With DFT-r2SCAN, we obtain for tetragonal pentatantalum trisilicide a plasma energy ħω_p along a of 4.0 eV and a plasma energy along the c axis of 4.1 eV.
Calculations on conduction-band electrons in calcium pyroborate (P2₁/c, monoclinic) with r2SCAN+SOC yield a thermopower S with 1e+18 carriers/cm³ at 900 K of -558 μV/K, a thermopower S with 1e+19 carriers/cm³ at 900 K of -361 μV/K and a thermopower S with 1e+21 carriers/cm³ at 900 K of -56 μV/K.
With r2SCAN+SOC, we obtain for GeNb3S6 (P63/mcm) (remark: The undoped crystal's own electrons and holes change the coefficient by 10 μV/K or more up to 10²¹ per cm³ at 300 K, up to 10²¹ at 600 K and up to 10²¹ at 900 K, and the second set's often at heavier doping and lower temperature too. Those values hang on the overlap, and on giving electrons and holes the same relaxation time. r2SCAN can close a real gap. HSE06 gives these bands no gap) an intrinsic a-axis conductivity per unit relaxation time (σa/τ) at room temperature of 160 ×10¹⁸ per Ω m s, an intrinsic a-axis conductivity per unit relaxation time (σa/τ) at T = 600 K of 160 ×10¹⁸ per Ω m s, an intrinsic a-axis conductivity per unit relaxation time (σa/τ) at T = 900 K of 150 ×10¹⁸ per Ω m s, a c-axis electrical conductivity per relaxation time σ/τ of the undoped material at room temperature of 9.0 ×10¹⁸ per Ω m s, a c-axis electrical conductivity per relaxation time σ/τ of the undoped material at 600 K of 9.8 ×10¹⁸ per Ω m s and a c-axis electrical conductivity per relaxation time σ/τ of the undoped material at 900 K of 11 ×10¹⁸ per Ω m s.
With DFT-r2SCAN, we obtain for BaMg₂S₃ (Immm, orthorhombic) (temperature: 600 K) a phonon frequency at which cumulative κ_lat reaches 50% of the total of 67 cm-1 and a phonon frequency at which cumulative κ_lat reaches 90% of the total of 252 cm-1.
With r2SCAN+rVV10 and r2SCAN, we obtain for BaV₂O₂F₈ (P1̄, triclinic) an electron polaron coupling constant α of 13.4, a hole Fröhlich coupling constant of 13.1 and an average longitudinal optical (LO) phonon energy of 38 meV.
With DFT-r2SCAN, we obtain for Sr₂CuF₆ (Cmce, orthorhombic) (temperature: 300 K) a percentage ratio of third-order to harmonic forces under classical thermal sampling of 22, a four-phonon percentage of the total scattering rate of heat-carrying phonons of 20 and a coherences' conductivity κC as a percentage of total lattice thermal conductivity of 17.
Calculations on p-type conduction in NaNbO₂ (P6₃/mmc, hexagonal) with r2SCAN+SOC yield a thermopower S with 1e+18 carriers/cm³ at room temperature of 457 μV/K, a thermopower S with 1e+19 carriers/cm³ at room temperature of 263 μV/K, a thermopower S with 1e+20 carriers/cm³ at room temperature of 102 μV/K and a thermopower S with 1e+21 carriers/cm³ at room temperature of 28 μV/K.
Calculations on Ba₄SiP₄ (P4̄3n, cubic) (temperature: 600 K) with r2SCAN+rVV10 yield a κL of 1.3 W/mK, an isotopically pure κph of 1.3 W/mK, a polycrystalline lattice thermal conductivity (100 nm grain size) of 0.89 W/mK, a thermal diffusivity of the lattice of 0.95 mm²/s, a volumetric heat capacity at constant volume of 1.33 MJ/(m³ K) and a mode-heat-capacity-weighted average anharmonic linewidth as a percentage of frequency of 5.6.
Calculations on Sr4RhNbO8 (Cmmm) with DFT-r2SCAN yield a volume of 14.1 Å³ per atom.
Calculations on AgCuS (Cmcm) with DFT-r2SCAN yield a heat capacity per unit mass at constant volume and 298 K of 0.345 J g⁻¹ K⁻¹.
With r2SCAN+rVV10, we obtain for SrYCuTe₂Se (Cmcm, orthorhombic) a phonon cutoff frequency of 214 cm-1, a highest longitudinal-optic mode frequency at the Brillouin zone centre of 214 cm-1, a ⟨ωph⟩ of 114 cm-1, a Debye characteristic temperature from the first moment of the phonon spectrum of 219 K, a width of the widest forbidden frequency range between phonon bands of 0 cm-1 and an E_ZPE of 21.3 meV/atom.
With HSE06+SOC, we obtain for Be₂SnGeAs₄ (I4̄, tetragonal) an intrinsic carrier conc. (T = 600 K) of 2.9e+14 cm⁻³ and an intrinsic carrier conc. (T = 900 K) of 3.2e+16 cm⁻³.
With r2SCAN+SOC, we obtain for Sr₃Ga₂O₆ (I4/mmm, tetragonal) an a-axis Seebeck coefficient αa (undoped, T = 900 K) of -532 μV/K and an undoped c-axis Seebeck coefficient at 900 K of -1048 μV/K.
Calculations on Zn₂Sn₂As₃P (C2, monoclinic) (temperature: 600 K) with r2SCAN+rVV10 yield a phonon frequency at 50% of cumulative κ_lat (grain size 100 nm) of 53 cm-1 and a phonon frequency at 90% of cumulative κ_lat (grain size 100 nm) of 115 cm-1.
Calculations on Y₂Te₄O₁₁ (C2/c, monoclinic) (temperature: 600 K) with DFT-r2SCAN yield a phonon frequency at which cumulative κ_lat reaches 50% of the total of 44 cm-1 and a phonon frequency at which cumulative κ_lat reaches 90% of the total of 181 cm-1.
Calculations on NiP2S6 (C2) (at 600 K) with r2SCAN+rVV10 yield a lattice thermal conductivity (κl) along [100] of 5.7 W/mK, a κL,b of 5.3 W/mK and a κ_lat (c axis) of 1.6 W/mK.